{"compound": "Sc3CP", "space_group": "Cmcm", "system": "(110) surface, 6.6 Å film", "method": "PBEsol", "calculated VBM–CBM gap [eV]": 0.00}